DFT results

[r2SCAN with HSE06 band edges] CsOH in Pnma, Ca on Cs's site, in the growth that favours it most: formation energy with Fermi level at valence band top (charge +1) = -1.92 eV
[r2SCAN with HSE06 band edges] Sr2CaO3 in P-3m1, O interstitial (O(i)), in the growth that favours it most: formation energy with Fermi level at valence band top (charge +1) = 1.32 eV, formation energy with Fermi level at valence band top (charge 0) = 1.87 eV, formation energy with Fermi level at valence band top (charge -1) = 5.19 eV, formation energy with Fermi level at valence band top (charge -2) = 7.96 eV
[r2SCAN with HSE06 band edges] cubic perovskite strontium metasilicate, O-site F (F(O)), in the growth that favours it most (remark: further charges may be stable): formation energy with Fermi level at valence band top (charge +1) = -2.42 eV
[r2SCAN with HSE06 band edges] LiGeBO4 in I-4, vacant O site (Va(O)), in the growth that favours it most (remark: further charges may be stable): formation energy with Fermi level at valence band top (charge +2) = -3.78 eV, formation energy with Fermi level at valence band top (charge +1) = -1.20 eV, formation energy with Fermi level at valence band top (charge 0) = 1.65 eV
[r2SCAN with HSE06 band edges] cadmium germanium nitride in Pna21, H in an interstitial position (H(i)), in the growth that favours it most: formation energy with Fermi level at valence band top (charge +1) = -0.80 eV, formation energy with Fermi level at valence band top (charge 0) = 1.45 eV
[r2SCAN with HSE06 band edges] KSrCoH6 in F-43m, Sr-site La (La(Sr)), in equilibrium with the phases into which the crystal would decompose (remark: further charges may be stable): formation energy with Fermi level at valence band top (charge +1) = -3.07 eV
[r2SCAN with HSE06 band edges] Cu2ZnSnS4 in Pmn21, Cu vacancy, in the growth that favours it most: formation energy with Fermi level at valence band top (charge 0) = 0.99 eV, formation energy with Fermi level at valence band top (charge -1) = 1.06 eV
[r2SCAN+rVV10 with HSE06 band edges] AgIn3P2Se2 in P-4m2, F on Se's site, in the growth that favours it most (remark: further charges may be stable): formation energy with Fermi level at valence band top (charge +1) = 0.62 eV, formation energy with Fermi level at valence band top (charge -1) = 2.42 eV
[r2SCAN+rVV10 with HSE06 band edges] YCuTe2 in P3m1, Y vacancy, in the growth that favours it most (remark: further charges may be stable): formation energy with Fermi level at valence band top (charge +1) = 1.95 eV, formation energy with Fermi level at valence band top (charge -2) = 2.29 eV, formation energy with Fermi level at valence band top (charge -3) = 2.48 eV
[r2SCAN with HSE06 band edges] La2Cu2O2TeS in P4mm, Te-site N (N(Te)), in the growth that favours it most (remark: further charges may be stable): formation energy with Fermi level at valence band top (charge 0) = 3.73 eV, formation energy with Fermi level at valence band top (charge -1) = 4.03 eV
[r2SCAN with HSE06 band edges] ordered GaAs0.75P0.25 in P-43m, Ga-site Nd (Nd(Ga)), in the growth that favours it most: formation energy with Fermi level at valence band top (charge +1) = 3.18 eV, formation energy with Fermi level at valence band top (charge 0) = 2.85 eV, formation energy with Fermi level at valence band top (charge -1) = 5.10 eV, formation energy with Fermi level at valence band top (charge -2) = 6.94 eV
[r2SCAN+rVV10 with HSE06 band edges] trigonal Se in P3121, Se vacancy, in the growth that favours it most (remark: From another starting structure this defect rearranged the whole cell, so a lower form exists, its energies are upper limits, and its levels may be wrong): formation energy with Fermi level at valence band top (charge +2) = 1.24 eV, formation energy with Fermi level at valence band top (charge +1) = 1.17 eV, formation energy with Fermi level at valence band top (charge 0) = 1.38 eV, formation energy with Fermi level at valence band top (charge -1) = 1.88 eV, formation energy with Fermi level at valence band top (charge -2) = 2.92 eV